Within r²SCAN, a NbRu/Al2O3 stack (remark: a learned potential made the glass) is found to have a work function of the parted electrode of 4.055 eV and a unrelaxed work of separation of 2.169 J/m².
crystalline Hf3NbN4 on amorphous HfO2 with 2 O/nm² between them was studied in r²SCAN (remark: a learned potential made the glass), where its work function of the parted electrode equals 4.788 eV and its unrelaxed work of separation equals 4.218 J/m².
a crystalline Hf3AlN4/Al2O3 stack, with 7 interfacial O atoms per nm² was studied in r²SCAN (remark: a learned potential made the glass), where its work function of the parted electrode equals 4.991 eV.
Within r²SCAN, a crystalline VC/ZrO2 stack, with 7 interfacial O atoms per nm² (remark: a learned potential made the glass) is found to have a work function of the parted electrode of 5.865 eV.
a largely disordered Ni3Lu/Al2O3 stack, with 7 interfacial O atoms per nm² was studied in r²SCAN (remark: a learned potential made the glass), where its work function of the parted electrode equals 3.866 eV.
a largely disordered HfV/ZrO2 stack, with 7 interfacial O atoms per nm² was studied in r²SCAN (remark: a learned potential made the glass), where its work function of the parted electrode equals 3.740 eV.
Within r²SCAN, a Cd3Ru/ZrO2 stack (remark: a learned potential made the glass) is found to have a work function of the parted electrode of 3.833 eV and a unrelaxed work of separation of 0.572 J/m².
crystalline WZrN2 on amorphous HfO2 with 7 O/nm² between them was studied in r²SCAN (remark: a learned potential made the glass), where its work function of the parted electrode equals 5.224 eV.
Within r²SCAN, a largely disordered LaW/HfO2 stack, with 4.5 interfacial O atoms per nm² (remark: a learned potential made the glass) is found to have a work function of the parted electrode of 2.845 eV.
Within r²SCAN, a Ti3Re/Al2O3 stack (remark: a learned potential made the glass) is found to have a work function of the parted electrode of 3.443 eV and a unrelaxed work of separation of 3.400 J/m².
Within r²SCAN, a largely disordered BaIr/Al2O3 stack, with 2 interfacial O atoms per nm² (remark: a learned potential made the glass) is found to have a work function of the parted electrode of 2.664 eV and a unrelaxed work of separation of 2.865 J/m².
a Mo3Ca/Al2O3 stack was studied in r²SCAN (remark: a learned potential made the glass), where its work function of the parted electrode equals 2.736 eV and its unrelaxed work of separation equals 2.252 J/m².